{"compound": "cubic MnCoPtSn", "space_group": "F-43m", "method": "r2SCAN meta-GGA", "incompressibility [GPa]": 163}
{"compound": "trigonal Mn3H4As2O8", "space_group": "P-3", "method": "r2SCAN+U+rVV10", "shear modulus μ [GPa]": 20, "elastic modulus [GPa]": 51}
{"compound": "orthorhombic KGa3O5", "space_group": "P2_12_12_1", "system": "(011) surface plane", "method": "r2SCAN meta-GGA", "VBM depth below vacuum [eV]": 6.03}
{"compound": "monoclinic RbCu(OH)4", "space_group": "C2/m", "method": "r2SCAN+rVV10", "incompressibility [GPa]": 33}
{"compound": "orthorhombic chromium disilicide (CrSi2)", "space_group": "Cccm", "system": "non-spin-polarized", "method": "r2SCAN meta-GGA", "ρ [g/cc]": 5.17, "cohesive energy (E_coh) [eV atom⁻¹]": 4.52, "observed": "CrSi2 (C40, P6222): density = 4910 kg/m³"}
{"compound": "A15 Mo3Ge", "system": "(210) surface plane", "method": "r2SCAN meta-GGA", "surface energy per unit area [J/m²]": 2.66}
{"compound": "YTh2GeSi4", "space_group": "Cmcm", "system": "(010) surface", "method": "RPBE", "nitrogen adsorption energy calculated with the RPBE functional [eV]": -0.47}
{"compound": "trigonal Mo3ZnSi5", "space_group": "P3_221", "method": "r2SCAN meta-GGA", "atomic volume [A^3/atom]": 13.6}
{"compound": "Pd30Rh6Te23", "space_group": "P1", "system": "(001) surface", "method": "RPBE", "hydrogen adsorption energy calculated with the RPBE functional [eV]": -0.12}
{"compound": "ThHfO4", "space_group": "P2/c", "method": "r2SCAN, of the electrons alone, at long wavelengths", "Δn": 0.069, "refractive index": 2.101}
{"compound": "UTe15O48", "space_group": "R-3", "method": "r2SCANh", "E_form [eV atom⁻¹]": -1.06}
{"compound": "triclinic Ag32Cu15Ge2O4(PO4)15", "space_group": "P1", "method": "r2SCAN meta-GGA", "calculated band gap [eV]": 0.12}
{"compound": "tetragonal indium antimonate (InSbO4)", "space_group": "I4_1md", "method": "r2SCAN meta-GGA", "ionisation energy of a hydrogen-like donor [meV]": 24.27, "hydrogenic donor radius [Å]": 23.9, "static relative permittivity εr screening a point charge": 12.4}
{"compound": "hexagonal CrAl3C3", "space_group": "P6_3/mmc", "method": "r2SCAN meta-GGA", "ρ [g/cc]": 3.74, "ΔE vs. competing phases [meV per atom]": 60, "cohesive energy (E_coh) [eV atom⁻¹]": 5.42}
{"compound": "monoclinic ZnInAlSnN4", "space_group": "Pc", "method": "r2SCAN+rVV10", "net spin moment [μB/atom]": 0.00}
{"compound": "Be2Ga2Al4O11", "space_group": "C2/c", "method": "r2SCAN meta-GGA", "shear modulus μ [GPa]": 135, "elastic modulus [GPa]": 338}